Calculations on Sc2Au4Cu2B (space group I4/mmm) with MS1 (remark: doubtful: it includes the strain energy of another functional's geometry) yield a formation energy from the elements of -0.34 eV per atom.
Calculations on Ag2In2SSe3 (space group C2) with r2SCAN yield a formation energy from the elements of -0.55 eV per atom.